Simulation summary

Calculations on CrH2Br6 (space group No. 15) with r²SCAN+U+rVV10 yield an a-axis hole effective mass of 1.8 mₑ and an effective mass of holes along c* of 12 mₑ.